Simulation summary

[DFT (r2SCAN)] Zr2GeN4 (Pnma, no. 62): density = 5.78 g/cm³, energy above competing phases = 44 meV/atom, cohesive energy = 6.13 eV/atom
[r2SCAN+rVV10] Sn4As2Se (R-3m, no. 166): density = 6.50 g/cm³, energy above competing phases = 29 meV/atom, cohesive energy = 3.41 eV/atom, states at Fermi level = 0.21 per eV per atom
[r2SCAN+rVV10] Y2CaTe4 (Fd-3m, no. 227): density = 4.56 g/cm³, energy above competing phases = 95 meV/atom, cohesive energy = 4.65 eV/atom
[DFT (r2SCAN)] Na2HgZnBr4 (I-42m): density = 3.92 g/cm³, energy above competing phases = 105 meV/atom, cohesive energy = 2.37 eV/atom
[DFT (r2SCAN)] Mo3N4 (P21/c, no. 14): density = 7.54 g/cm³, cohesive energy = 5.70 eV/atom, states at Fermi level = 0.07 per eV per atom
[DFT (r2SCAN)] CaCu2O2 (I41/amd): density = 5.07 g/cm³, energy above competing phases = 71 meV/atom, cohesive energy = 4.65 eV/atom
[r2SCAN+rVV10] BiP2O6F (P21/c, no. 14): density = 4.70 g/cm³, energy above competing phases = 8 meV/atom, cohesive energy = 5.02 eV/atom
[DFT (r2SCAN)] VMgCuCaSe4 (P-1, no. 2): density = 4.58 g/cm³, energy above competing phases = 83 meV/atom, cohesive energy = 4.05 eV/atom, states at Fermi level = 0.21 per eV per atom
[r2SCAN+U] Fe2F5 (C2/c): density = 3.71 g/cm³, energy above competing phases = 38 meV/atom
[DFT (r2SCAN)] Li2BeCl4 (I-4): density = 1.89 g/cm³, energy above competing phases = 20 meV/atom, cohesive energy = 3.62 eV/atom
[DFT (r2SCAN)] AgTi5Ca (R3m, no. 160): density = 4.68 g/cm³, energy above competing phases = 280 meV/atom, cohesive energy = 3.86 eV/atom, states at Fermi level = 0.65 per eV per atom
[DFT (r2SCAN)] Mo3Sc2 (I4/mmm, no. 139): density = 6.70 g/cm³, cohesive energy = 4.91 eV/atom, states at Fermi level = 0.715 per eV per atom
[r2SCAN+rVV10] SrCrSnAs2 (R-3m): density = 5.38 g/cm³, energy above competing phases = 51 meV/atom, cohesive energy = 3.71 eV/atom, states at Fermi level = 0.17 per eV per atom
[DFT (r2SCAN)] Sn3Rh3Fe2Ti2Hf (Imm2, no. 44): density = 9.54 g/cm³, energy above competing phases = 28 meV/atom, cohesive energy = 5.22 eV/atom, states at Fermi level = 0.55 per eV per atom
[DFT (r2SCAN)] Ga5Cu3Ba (I4mm, no. 107): density = 7.10 g/cm³, energy above competing phases = 103 meV/atom, cohesive energy = 3.33 eV/atom, states at Fermi level = 0.28 per eV per atom
[DFT (r2SCAN)] AlScCu2O4 (Pbcn, no. 60): density = 4.86 g/cm³, energy above competing phases = 46 meV/atom, cohesive energy = 5.75 eV/atom
[r2SCAN+rVV10] FeP3N6 (P-62c, no. 190): density = 3.32 g/cm³, energy above competing phases = 141 meV/atom, cohesive energy = 4.70 eV/atom, states at Fermi level = 0.25 per eV per atom
[r2SCAN+U+rVV10] Fe3BiO6 (P21/c, no. 14): density = 6.90 g/cm³, energy above competing phases = 43 meV/atom
[r2SCAN+rVV10] Ag3PtSbTe4 (P63/mmc): density = 8.13 g/cm³, energy above competing phases = 176 meV/atom, cohesive energy = 3.20 eV/atom, states at Fermi level = 0.48 per eV per atom
[r2SCAN+U] NiSi2O5 (P1, no. 1): density = 2.85 g/cm³, energy above competing phases = 111 meV/atom
[DFT (r2SCAN)] Cr3Pt2O7 (P3, no. 143): density = 8.64 g/cm³, energy above competing phases = 65 meV/atom, cohesive energy = 5.15 eV/atom, states at Fermi level = 0.03 per eV per atom
[DFT (r2SCAN)] BeVSi4 (I4/mcm, no. 140): density = 3.43 g/cm³, energy above competing phases = 337 meV/atom, cohesive energy = 4.42 eV/atom, states at Fermi level = 0.37 per eV per atom
[DFT (r2SCAN)] SnCa4O5 (P21/c, no. 14): density = 3.84 g/cm³, energy above competing phases = 61 meV/atom, cohesive energy = 5.41 eV/atom
[r2SCAN+rVV10] Ti2O7S (C2/m, no. 12): density = 3.60 g/cm³, energy above competing phases = 41 meV/atom, cohesive energy = 5.85 eV/atom